Calculated properties

When α-GeSe [Pnma] is calculated with r2SCAN+D4, the density is 5.23 g/cm^3 and the energy relative to the most stable decomposition products is 18 meV atom⁻¹. When it is measured, the density is 5.6 g/cm³.